Computed values

CoSi2 (Fm-3m, No. 225), isolated 1.84 nm thick (111) slab, 18 atomic layers, both faces Si-terminated and cut 0.77 Å above the next Co layer, with 8.2 N atoms/nm² adsorbed in an ordered layer on the top face / DFT (r2SCAN) (remark: the adsorbed layer is unstable against desorbing as molecules) / adsorbate height h_N measured from the film's topmost atom: 0.42 Å / shortest N(ads)–Si interatomic distance: 1.77 Å / shortest N(ads)–Co interatomic distance: 1.91 Å
Mo (Im-3m), free-standing 1.12 nm thick (110) film, 5 atomic layers, with 7.1 N atoms/nm² adsorbed in an ordered layer on the top face / DFT (r2SCAN) / adsorbate height h_N measured from the film's topmost atom: 1.02 Å / shortest N(ads)–Mo interatomic distance: 1.94 Å
Rh (Fm-3m), free-standing 1.14 nm thick (100) film, 6 atomic layers, with 6.9 N atoms/nm² adsorbed in an ordered layer on the top face / DFT (r2SCAN) / adsorbate height h_N measured from the film's topmost atom: 0.65 Å / shortest N(ads)–Rh interatomic distance: 2.01 Å
TiSi2 (Fddd, No. 70), isolated 1.07 nm thick (001) slab, with a the shortest axis and c the longest, 5 atomic layers, with 5.1 N atoms/nm² adsorbed in an ordered layer on the top face / DFT (r2SCAN) / adsorbate height h_N measured from the film's topmost atom: 0.81 Å / shortest N(ads)–Si interatomic distance: 1.74 Å